First-principles data

We ran r²SCAN+rVV10 on the reaction Si-C + H2O → Si-OH + H-C of one molecule with one Si-C bond in hydrogenated amorphous silicon carbide (SiC:H) with 42% H (modelled as Si40C44H60) (at one 1.86 Å bond picked as typical, with the attacked Si bonded to 1 H and 3 C, and the leaving C to 4 Si at angles of 95°, 104° and 109° to the bond) (remark: the glass is a bond-switching model) and found that its theoretical E_LUMO − E_HOMO at Γ for the starting cell without the molecule is 3.07 eV, its theoretical HOMO–LUMO gap of the reactant-complex cell at Γ is 3.06 eV, its theoretical Γ-point band gap of the cell at the transition state is 3.06 eV and its theoretical product-state energy gap of the cell at the Gamma point is 3.07 eV.
When the reaction Si-N + HCl → Si-Cl + H-N of one molecule with one Si-N bond in a-SiCN:H with 39 at.% H (modeled as Si36N22C28H54) (local environment of one bond chosen for a low-lying saddle point: length 1.77 Å, target Si attached to 2 N and 2 C, departing N attached to 1 H and 2 Si at 116° and 118° relative to the bond) is calculated with PBE0-D3(BJ) on r²SCAN+rVV10 geometries (remark: the glass is a bond-switching model), the theoretical E_LUMO − E_HOMO at Γ for the starting cell without the molecule is 5.49 eV.
When the reaction Zr-O + NH3 → Zr-NH2 + H-O of one molecule with one Zr-O bond in amorphous ZrO2 (at one 2.03 Å bond picked for a low transition state, with the attacked Zr bonded to 7 O, and the leaving O to 3 Zr at angles of 106° and 110° to the bond) is calculated with PBE0-D3(BJ) on r²SCAN+rVV10 geometries (remark: a learned potential made the glass; the attacked bond doesn't fully break), the theoretical Γ-point band gap of the cell at the transition state is 5.87 eV and the theoretical product-state energy gap of the cell at the Gamma point is 5.88 eV.
We ran PBE0-D3(BJ) on r²SCAN+rVV10 geometries on the reaction Ti-O + H2 → Ti-H + H-O of one molecule with one Ti-O bond in a-TiO2 (attack on Ti bonded to 5 O, cleaving one 1.82 Å bond to O that bridges 2 Ti at 146°, site chosen for low product energy) (remark: a learned potential made the glass) and found that its theoretical E_LUMO − E_HOMO at Γ for the starting cell without the molecule is 4.96 eV and its theoretical HOMO–LUMO gap of the reactant-complex cell at Γ is 4.94 eV.
When the reaction Si-N + H2 → Si-H + H-N of one molecule with one Si-N bond in amorphous SiBCN with 8% H (modelled as Si28B24N54C8H10) (at one 1.82 Å bond picked for a low transition state, with the attacked Si bonded to 4 N, and the leaving N to 1 B and 2 Si at angles of 78° and 136° to the bond) is calculated with PBE0-D3(BJ) on r²SCAN+rVV10 geometries (remark: the glass is a bond-switching model; this glass's gap and easiest reactions may be those of defects; the molecule splits at another bond first), the theoretical product-state energy gap of the cell at the Gamma point is 4.01 eV.
When the reaction Si-O + HF → Si-F + H-O of one molecule with one Si-O bond in fluorine-doped silicate glass (SiOF) with 7 at% F (Si36F8O68 supercell) (a single typical 1.62 Å bond between the attacked Si (bound to 4 O) and the leaving O (bound to 2 Si, bond angle 142°)) is calculated with PBE0-D3(BJ) on r²SCAN+rVV10 geometries (remark: the glass is a bond-switching model), the theoretical E_LUMO − E_HOMO at Γ for the starting cell without the molecule is 8.47 eV, the theoretical HOMO–LUMO gap of the reactant-complex cell at Γ is 8.45 eV, the theoretical Γ-point band gap of the cell at the transition state is 8.38 eV and the theoretical product-state energy gap of the cell at the Gamma point is 8.43 eV.
When the reaction Si-N + H2O → Si-OH + H-N of one molecule with one Si-N bond in amorphous Si4O5N2 (at one 1.73 Å bond picked as typical, with the attacked Si bonded to 2 O and 2 N, and the leaving N to 3 Si at angles of 131° and 131° to the bond) is calculated with r²SCAN+rVV10 (remark: a learned potential made the glass; the attacked bond doesn't fully break; a higher saddle may lie on the way), the theoretical Γ-point band gap of the cell at the transition state is 4.11 eV.
We ran r²SCAN+rVV10 on the reaction Si-H + HF → Si-F + H2 of one molecule with one Si-H bond in hydrogenated amorphous silicon nitride (SiN:H) with 20% H (modelled as Si44N62H26) (at one 1.48 Å bond picked for a low transition state, with the attacked Si bonded to H at 1.48, N at 1.69, N at 1.72 and N at 1.78 Å, and the leaving H to 1 Si) (remark: the glass is a bond-switching model) and found that its theoretical E_LUMO − E_HOMO at Γ for the starting cell without the molecule is 4.00 eV, its theoretical HOMO–LUMO gap of the reactant-complex cell at Γ is 4.17 eV, its theoretical Γ-point band gap of the cell at the transition state is 4.04 eV and its theoretical product-state energy gap of the cell at the Gamma point is 4.02 eV.